DFT results

r²SCAN gives AlFe3O6 in R3, #146 a net magnetization of 0.50 Bohr magnetons per atom.
r²SCAN predicts that Ba3Fe2Mn2O8 in P-4, #81 has a mean atomic volume of 17.2 Å3/atom.
r2SCAN+U gives I5Mn4Sb in P-1, #2 a formation enthalpy of -0.64 eV atom⁻¹.
r²SCAN predicts that HgAl2S4 in I-4 has a calculated density of 3.99 g cm⁻³, an energy relative to competing phases of -32 meV atom⁻¹ and a cohesion energy of 3.77 eV atom⁻¹. In the lab, it shows a density of 4.11 g/cm³ (tetragonal, chalcopyrite type, X-ray density).
r²SCAN predicts that La3In in P63/mmc (remark: the magnetic order is undecided) has a net magnetization of 0.17 Bohr magnetons per atom.
a study of an altermagnet's splitting in HSE06 (with r2SCAN+U's k-mesh correction) gives F3FeNiO in P-421m, #113 (remark: from a coarse k-mesh) a mean altermagnetic spin-splitting energy calculated with the HSE06 hybrid functional of 0.063 eV.
r2SCAN+U predicts that CuF6FeLi in C2, #5 has a formation enthalpy of -2.48 eV atom⁻¹.
r2SCAN+U predicts that F7FeMnNa in Cc, #9 has a mean atomic volume of 14.0 Å3/atom.
AFQMC on cohesion (against r2SCAN) predicts that Nowotny–Juza lithium zinc nitride has an AFQMC correction to E_coh of 0.02 eV atom⁻¹.
r2SCAN+rVV10 predicts that CoMn3Se4 in I-42m, #121 has a calculated density of 4.75 g cm⁻³, an energy relative to competing phases of 35 meV atom⁻¹ and a cohesion energy of 4.01 eV atom⁻¹.
r²SCAN gives Mg2MoO6V in R3, #146 a calculated density of 4.68 g cm⁻³, a cohesion energy of 5.65 eV atom⁻¹ and a Fermi-level density of states of 0.17 per eV per atom.
r²SCAN gives NbMoSi4 in P6222 a calculated density of 5.99 g cm⁻³, an energy relative to competing phases of 28 meV atom⁻¹, a cohesion energy of 5.60 eV atom⁻¹ and a Fermi-level density of states of 0.25 per eV per atom.